DFT results

Task: estimate the r2SCAN result for S substituting for As in B4P2AsSb in Cm (1 in 4).
Answer: cell parameter a 11.17 angstrom, lattice constant b 3.346 angstrom, length of lattice vector c 5.922 angstrom, mean dopant-site bond length (CN = 4) 2.145 angstrom and ΔV$_{atom}$/V$_{atom}$ -0.165 %

Q: What does HSE06 give for tetragonal ordered BeSe$_{0.5}$Te$_{0.5}$ in I$\bar{4}$2d, no. 122?
A: The cell parameter a is 5.391 angstrom, the length of lattice vector c is 10.77 angstrom, the ρ is 4.767 g/cm^3, the avg. NN distance r$_{NN}$ is 2.294 angstrom and the minimum nearest-neighbour distance is 2.251 angstrom.

Q: What does r2SCAN give for the point defect As$_\text{S}$ (site 2 of 4) in monoclinic ZnAg$_{2}$SiS$_{4}$ in Pc, no. 7 (sublattice concentration 1/16)?
A: The cell parameter a is 6.479 angstrom, the lattice constant b is 6.517 angstrom, the length of lattice vector c is 10.26 angstrom, the mean dopant-site bond length (CN = 4) is 2.468 angstrom and the ΔV$_{atom}$/V$_{atom}$ is 0.787 %.

Task: estimate the PBEsol result for UCd2O5 in C2/c.
Answer: cell parameter a 11.59 angstrom, lattice constant b 5.376 angstrom and length of lattice vector c 7.972 angstrom

Task: estimate the r2SCAN+rVV10 result for Hg substituting for Bi in GeBi2Te4 in R-3m (1 in 8).
Answer: cell parameter a 4.318 angstrom, length of lattice vector c 41.79 angstrom, mean dopant-site bond length (CN = 6) 3.339 angstrom and ΔV$_{atom}$/V$_{atom}$ -1.205 %

Task: estimate the r2SCAN result for rhombohedral Ni$_{3}$PtGeSi$_{3}$ in R3, no. 146.
Answer: cell parameter a 6.493 angstrom and length of lattice vector c 8.162 angstrom

Q: What does r2SCAN give for trigonal Al$_{6}$P$_{2}$As$_{3}$Sb in P3m1, no. 156?
A: The cell parameter a is 4.014 angstrom and the length of lattice vector c is 19.85 angstrom.

Task: estimate the r2SCAN result for HfMn8Al3 in P3m1 (remark: doubtful).
Answer: cell parameter a 4.962 angstrom and length of lattice vector c 7.842 angstrom